Computed values

At the r²SCAN level, phosphorus at an interstitial site in ordered Hf₀.₅Zr₀.₅O₂ (#4) (an ordered alloy) (remark: the guest may have taken a host atom's site; this charge state isn't settled) shows a QTAIM charge of the P atom with the defect in the -5 charge state of -1.43 e.

According to r2SCAN+rVV10, the reaction SiHCl(g) + H* → SiH2Cl* (insertion in a surface bond) at a surface Si atom on H-covered 3C-SiC(001)-2×1 (1.52 nm² cell) has a Si-Si bond length of the newly formed bond in the product of 2.33 Å and a Si-H bond length of the newly formed bond in the product of 1.49 Å.

At the transition-state theory on HSE06-D3(BJ)//r2SCAN+rVV10 level, the etch step (*N)2SiF2 + HCl(g) + NH3(g) → (*N)SiClF2 + *NH + NH3(g) (HCl breaking the Si-N back bond, with NH3 as the proton's relay; once the site has reacted with 1 HF; the site also has a dative bond to *NH2) on β-Si₃N₄(0001) (NH₂: 6.0 nm⁻², NH: 6.0 nm⁻²) (1.50 nm² cell) (remark: r2SCAN+rVV10 missed its lab check on barriers; a higher saddle may lie on the way; other bonds change too; the saddle covers only a later part of the step) shows a log10(k/s⁻¹) for barrier crossing from the adsorbed state at 25 °C of -35.6, a log10(k/s⁻¹) for barrier crossing from the adsorbed state at 250 °C of -15.6 and a log10(k/s⁻¹) for barrier crossing from the adsorbed state at 600 °C of -4.9.

According to HSE06, silicon-site phosphorus in sinoite (disilicon dinitride oxide) (net spin 0 μB at charge -1 and 1 μB at charge -2) (remark: it has rearranged away from the named sites; one charge is never the lowest (negative U)) has a ΔQ in the one-dimensional configuration coordinate diagram (-1/-2) of 4.58 amu^½ Å and a largest single-atom relaxation between charge states -1 and -2 of 0.58 Å.

According to HISS + transition-state theory with a kT/h prefactor, a Si dangling bond (backed by one Ge, one O and one Si) near the interface of HfO2/SiO2 on Si0.5Ge0.5(001) strained to Si (0.4 Å into the Si0.5Ge0.5 from interface 4, the lower (001) face of Si0.5Ge0.5 against SiO2, total charge 0, reaction: Si• + H2O → Si-OH + H) (remark: one path at one site in one model; the molecule starts bonded to another atom; the released atom ends up bonded, not free; not checked against measurements) has a log10(k_forward [s⁻¹]), ZPE included, at 125 °C of -4.6 and a log10(k_forward [s⁻¹]), ZPE included, at 400 °C of 2.8.

At the r²SCAN level, aluminum phosphide (100) (#216) (19.2 Å slab, with a stepped cut in a cell of 5.47 × 5.47 Å, for the outermost Al atom) (remark: may depend on the slab's thickness) shows a q_Bader of 1.87 e and a closest Al-P contact of 2.186 Å.

According to ωB97M-V//r2SCAN+rVV10, the etch step *InBr + Br2(g) → *InBr-Br + Br (on 1 As), where Br is shared with In (Br2 splitting its Br-Br bond; once the site has reacted with 1 Br2) on clean InAs(110) (1.57 nm² cell) (remark: not checked against measurements; a barrierless path may exist; a higher saddle may lie on the way; a lower path may exist; the saddle covers only a later part of the step) has an Ea from the initial state of the path of 0.28 eV and a transition state energy with respect to the separated reactants of -2.22 eV.

According to HSE06, zirconium-site lanthanum in zircon-type ZrSiO₄ (charge 0, spin 1/2, about C1 symmetry, nucleus: La with 8 O at 2.32 to 2.48 Å, part of the defect, 4.87 Å from the atom with the most spin) (remark: the defect's images may have set the spin's place; the isotropic part lacks core polarization) has a ¹³⁹La isotropic hyperfine coupling constant of 11.7 MHz and a lanthanum-139 axial hyperfine parameter b (with A∥ = a + 2b) of 7.40 MHz.